DFT results

The reaction O-[C4H12NSi]* + Ti(NMe2)4 → O-Ti(NMe2)3* + [C4H12NSi]NMe2 (Ti(NMe2)4 = tetrakis(dimethylamido)titanium) at a full inhibitor layer of bis(dimethylamino)dimethylsilane (bound by SiMe2(NMe2)2 + H* → SiC4H12N* + C2H7N; 2.1 per nm²), less one molecule per cell, on amorphous SiO2 with 4.1×10¹⁴ OH/cm² (1.45 nm² cell, gas at 10 Pa) was studied in transition-state theory on rev-vdW-DF2//r2SCAN+rVV10 (remark: not checked against measurements; a higher saddle may lie on the way; an unconfirmed saddle; one patch of a glass that a learned potential made; the reference layer relaxed to a lower form; the slab has a lower form; with estimated vibrations), where its log10 of the site-normalised net rate (s⁻¹) at 150 °C, parallel reactions not considered equals -14.5, its log10 of the site-normalised net rate (s⁻¹) at 250 °C, parallel reactions not considered equals -12.4 and its log10 of the site-normalised net rate (s⁻¹) at 350 °C, parallel reactions not considered equals -10.9. Within transition-state theory on HSE06-D3(BJ)//r2SCAN+rVV10, the reaction [C2H5O]* + Hf(NMe2)4 → NMe2* + [C2H5O]Hf(NMe2)3 (Hf(NMe2)4 = tetrakis(dimethylamido)hafnium) at a full inhibitor layer of ethanol (bound by EtOH + OH* → C2H5O* + H2O; 5.6 per nm²), less one molecule per cell, on Cu2O(100) with a bridging OH density of 5.6 nm⁻², as a model of the native oxide on Cu (1.43 nm² cell, gas at 10 Pa) (remark: not checked against measurements; from a constrained structure, not a true saddle; in the adsorbed product the ligand only bridges to the surface; other bonds change too; with estimated vibrations) is found to have a log10 of the site-normalised net rate (s⁻¹) at 150 °C, parallel reactions not considered of -33.2, a log10 of the site-normalised net rate (s⁻¹) at 250 °C, parallel reactions not considered of -28.1 and a log10 of the site-normalised net rate (s⁻¹) at 350 °C, parallel reactions not considered of -24.6. The reaction O-H* + MoOCl4 → O-MoOCl3* + HCl at a full inhibitor layer of butylphosphonic acid (bound by BuPO3H2 + OH* → PC4H10O3* + H2O; 5.4 per nm²) on amorphous Al2O3 with 7.2×10¹⁴ OH/cm² (1.11 nm² cell, gas at 10 Pa) was studied in transition-state theory on HSE06-D3(BJ)//r2SCAN+rVV10 (remark: not checked against measurements; from a constrained structure, not a true saddle; one patch of a glass that a learned potential made; the final products' energy is unknown; the reference layer relaxed to a lower form; the slab has a lower form; with estimated vibrations), where its log10 of the site-normalised net rate (s⁻¹) at 250 °C, parallel reactions not considered equals -84.2, its log10 of the site-normalised net rate (s⁻¹) at 400 °C, parallel reactions not considered equals -65.6 and its log10 of the site-normalised net rate (s⁻¹) at 550 °C, parallel reactions not considered equals -53.7. Within transition-state theory on rev-vdW-DF2//r2SCAN+rVV10, the reaction Ru(chd)(CO)3 → Ru(chd)(CO)2* + CO* (Ru(chd)(CO)3 = tricarbonyl(1,3-cyclohexadiene)ruthenium) at a full inhibitor layer of (dimethylamino)trimethylsilane (bound by SiMe3(NMe2) → SiC5H14N* + ½ H2; 1.9 per nm²), less one molecule per cell, on bare Ru(0001) slab (1.57 nm² cell, gas at 10 Pa) (remark: not checked against measurements; the inhibitors move aside, over an unknown barrier; with estimated vibrations) is found to have a log10 of the site-normalised net rate (s⁻¹) at 150 °C, parallel reactions not considered of 4.2, a log10 of the site-normalised net rate (s⁻¹) at 250 °C, parallel reactions not considered of 4.1 and a log10 of the site-normalised net rate (s⁻¹) at 350 °C, parallel reactions not considered of 4.1. The reaction Ru(C5H5)* + H2 → RuH* + CpH on amorphous Si3N4 with 4.3 NH2 and 4.3 NH per nm², carrying the product of N-H* + RuCp2 → N-Ru(C5H5)* + CpH (1.16 nm² cell, gas at 10 Pa) was studied in transition-state theory on r2SCAN+rVV10 (remark: not checked against measurements; from a constrained structure, not a true saddle; its edge-sharing tetrahedra may be unusually reactive; one patch of a glass that a learned potential made; the reference surface relaxed to a lower form; the slab has a lower form; the surface rearranged as it relaxed; with estimated vibrations), where its log10 of the site-normalised net rate (s⁻¹) at 150 °C, parallel reactions not considered equals -27.3, its log10 of the site-normalised net rate (s⁻¹) at 250 °C, parallel reactions not considered equals -20.8, its log10 of the site-normalised net rate (s⁻¹) at 350 °C, parallel reactions not considered equals -16.4 and its log10 of the site-normalised net rate (s⁻¹) at 450 °C, parallel reactions not considered equals -13.2. Within transition-state theory on rev-vdW-DF2//r2SCAN+rVV10, the reaction IiPr → C9H15N2* + H* (by C-H scission; IiPr = 1,3-diisopropylimidazol-2-ylidene) on bare Mo(110) slab (1.12 nm² cell, gas at 10 Pa) (remark: this method missed its lab check on sticking probabilities; assumes that the H is carried off) is found to have a log10 of the site-normalised net rate (s⁻¹) at 150 °C, parallel reactions not considered of 4.3, a log10 of the site-normalised net rate (s⁻¹) at 250 °C, parallel reactions not considered of 4.3, a log10 of the site-normalised net rate (s⁻¹) at 350 °C, parallel reactions not considered of 4.2 and a log10 of the site-normalised net rate (s⁻¹) at 450 °C, parallel reactions not considered of 4.2. The reaction O-H* + Hf(OtBu)4 → O-Hf(OtBu)3* + tBuOH (Hf(OtBu)4 = tetrakis(tert-butoxo)hafnium) at a full inhibitor layer of butylphosphonic acid (bound by BuPO3H2 + OH* → PC4H10O3* + H2O; 3.3 per nm²), less one molecule per cell, on amorphous HfO2 with 6.7×10¹⁴ OH/cm² (1.19 nm² cell, gas at 10 Pa) was studied in transition-state theory on ωB97M-V//r2SCAN+rVV10 (remark: not checked against measurements; a surface atom is drawn up, over an unknown barrier; an unconfirmed saddle; crowded by its periodic images; one patch of a glass that a learned potential made; the separated products may be too high; with estimated vibrations), where its log10 of the site-normalised net rate (s⁻¹) at 150 °C, parallel reactions not considered equals -0.5, its log10 of the site-normalised net rate (s⁻¹) at 250 °C, parallel reactions not considered equals -0.8 and its log10 of the site-normalised net rate (s⁻¹) at 350 °C, parallel reactions not considered equals -1.3. Within transition-state theory on rev-vdW-DF2//r2SCAN+rVV10, the reaction [C5H4N]* + Ru(tmm)(CO)3 → [C5H4N]Ru(tmm)(CO)2* + CO (Ru(tmm)(CO)3 = tricarbonyl(trimethylenemethane)ruthenium) at a full inhibitor layer of pyridine (bound by pyridine → C5H4N* + ½ H2; 4.7 per nm²), less one molecule per cell, on bare W(110) slab (1.48 nm² cell, gas at 10 Pa) (remark: not checked against measurements; a structure isn't fully relaxed; an upper limit; from a constrained structure, not a true saddle; the final products' energy is unknown; the true top may be higher; with estimated vibrations) is found to have a log10 of the site-normalised net rate (s⁻¹) at 150 °C, parallel reactions not considered of -9.7, a log10 of the site-normalised net rate (s⁻¹) at 250 °C, parallel reactions not considered of -8.5 and a log10 of the site-normalised net rate (s⁻¹) at 350 °C, parallel reactions not considered of -7.6.